{"formula": "ScWO4", "sg": "Cmmm", "xc": "r2SCAN+U", "shear modulus μ [GPa]": 102, "Young's modulus [GPa]": 264, "Poisson's ratio": 0.30, "mass density [g/cm^3]": 6.93, "bulk modulus [GPa]": 213, "A^U": 1.6}
{"formula": "CaRhBi2", "sg": "P4/nmm, tetragonal", "xc": "r2SCAN+rVV10", "shear modulus μ [GPa]": 26.5, "Young's modulus [GPa]": 68.3, "Poisson's ratio": 0.29, "mass density [g/cm^3]": 9.20, "bulk modulus [GPa]": 52.2, "A^U": 0.17}
{"formula": "Y6SiAs2Te3", "sg": "C2/m, monoclinic", "xc": "r2SCAN+rVV10", "shear modulus μ [GPa]": 46.9, "Young's modulus [GPa]": 116, "Poisson's ratio": 0.23, "mass density [g/cm^3]": 5.65, "bulk modulus [GPa]": 72.6, "A^U": 0.83}
{"formula": "YMo2SbO9", "sg": "C2/c", "xc": "r2SCAN", "shear modulus μ [GPa]": 29.3, "Young's modulus [GPa]": 74.2, "Poisson's ratio": 0.27, "mass density [g/cm^3]": 4.48, "bulk modulus [GPa]": 50.9, "A^U": 0.42}